DFT results

compound, symmetry, theory, remark, result
Sr4Be3Ge3F2, R3m, r2SCAN meta-GGA, -, elastic shear modulus 45.8 GPa; Young's modulus 109 GPa
Mn2PN3, Imm2, r²SCAN+rVV10, -, atomic volume 10.6 Å³/atom
ClFOV, Ima2, r²SCAN+U, -, total magnetic moment per atom 0.25 μB per atom
α-sodium aluminum hydride, -, HSE06 hybrid DFT, -, "theoretical smallest direct band-gap energy Eg,dir 5.97 eV"
Br6Cr2CsRb, P21, r²SCAN+rVV10, -, total magnetic moment per atom 0.00 μB per atom
NaSbSr, Pnma, r2SCAN meta-GGA, -, atomic volume 32.1 Å³/atom
CsCuF4, I4/mcm, r2SCAN meta-GGA, -, atomic volume 19.6 Å³/atom
B19 PdTi, -, r2SCAN meta-GGA, the magnetic order is undecided, maximum local magnetic moment 0.70 μB; magnetization 0.00 T; abs((N_↑ − N_↓)/(N_↑ + N_↓)) at EF 0.0 %; energy by which FM order is favored over the best competing order -2 meV per magnetic atom